{"compound": "CdF₂O₂Pb₂", "space_group": "C2/m", "method": "r²SCAN+rVV10", "geometric thickness of one layer (without vdW radii) [Å]": 3.03, "centre-to-centre layer separation in the crystal [Å]": 5.22, "closest interlayer contact distance [Å]": 3.00}
{"compound": "SbTe₂", "space_group": "P3̄m1", "method": "r²SCAN+rVV10", "geometric thickness of one layer (without vdW radii) [Å]": 3.64, "relaxation strain of the exfoliated layer [%]": -1.0, "centre-to-centre layer separation in the crystal [Å]": 6.48, "closest interlayer contact distance [Å]": 3.66}
{"compound": "SSeZr", "space_group": "Pmn2₁", "method": "r²SCAN+rVV10", "geometric thickness of one layer (without vdW radii) [Å]": 3.19, "relaxation strain of the exfoliated layer [%]": 0.0, "centre-to-centre layer separation in the crystal [Å]": 6.13, "closest interlayer contact distance [Å]": 3.75}
{"compound": "C₆H₈CdClO₃P", "space_group": "C2/c", "method": "r²SCAN+rVV10", "geometric thickness of one layer (without vdW radii) [Å]": 14.13, "centre-to-centre layer separation in the crystal [Å]": 10.68, "closest interlayer contact distance [Å]": 2.40}
{"compound": "C₁₄H₁₄MnN₁₀", "space_group": "P1̄", "method": "r²SCAN+rVV10", "geometric thickness of one layer (without vdW radii) [Å]": 9.17, "centre-to-centre layer separation in the crystal [Å]": 7.97, "closest interlayer contact distance [Å]": 2.35}
{"compound": "MnS₂", "space_group": "C2/m", "method": "r²SCAN+rVV10", "geometric thickness of one layer (without vdW radii) [Å]": 2.69, "relaxation strain of the exfoliated layer [%]": 0.0, "centre-to-centre layer separation in the crystal [Å]": 5.78, "closest interlayer contact distance [Å]": 3.64}
{"compound": "PtS₇Ta₂", "space_group": "C2/m", "method": "r²SCAN+rVV10", "geometric thickness of one layer (without vdW radii) [Å]": 5.51, "centre-to-centre layer separation in the crystal [Å]": 6.35, "closest interlayer contact distance [Å]": 3.39}
{"compound": "C₄H₆CdN₈S₂", "space_group": "P2₁/c", "method": "r²SCAN+rVV10", "geometric thickness of one layer (without vdW radii) [Å]": 10.83, "centre-to-centre layer separation in the crystal [Å]": 11.31, "closest interlayer contact distance [Å]": 2.50}
{"compound": "BaH₂S₂", "space_group": "P3̄m1", "method": "r²SCAN+rVV10", "geometric thickness of one layer (without vdW radii) [Å]": 5.46, "relaxation strain of the exfoliated layer [%]": 0.3, "centre-to-centre layer separation in the crystal [Å]": 5.80, "closest interlayer contact distance [Å]": 2.87}
{"compound": "AgC₂F₆O₆S₂", "space_group": "P1̄", "method": "r²SCAN+rVV10", "geometric thickness of one layer (without vdW radii) [Å]": 8.29, "centre-to-centre layer separation in the crystal [Å]": 10.58, "closest interlayer contact distance [Å]": 2.90}
{"compound": "Bi2Se2S", "space_group": "R3m", "method": "r²SCAN+rVV10", "geometric thickness of one layer (without vdW radii) [Å]": 6.89, "relaxation strain of the exfoliated layer [%]": -0.3, "centre-to-centre layer separation in the crystal [Å]": 9.63, "closest interlayer contact distance [Å]": 3.64}
{"compound": "F₁₂MnSb₂", "space_group": "P1̄", "method": "r²SCAN+U+rVV10", "geometric thickness of one layer (without vdW radii) [Å]": 7.42, "centre-to-centre layer separation in the crystal [Å]": 8.15, "closest interlayer contact distance [Å]": 2.81}